Simulation summary

At the DFT (r2SCAN) level, the O interstitial adjacent to interstitial C in 4H-SiC (4H host, defect with charge +1 and Cs point-group symmetry) shows a mean distance from C to 2 C neighbours (for the defect's C) of 1.456 Å, a bond length O-C (at the defect) of 1.470 Å and a net spin moment of 1 μB.